Calculated properties

Calculations on the neutral S vacancy (next to 3 V) in MoVS4 (P-6m2) (24-atom supercell, referenced to the pure elements) with MACE-MPA-0 (machine-learned potential) (remark: doubtful: it includes the strain energy of another functional's geometry) yield a formation energy E_f of 1.31 eV.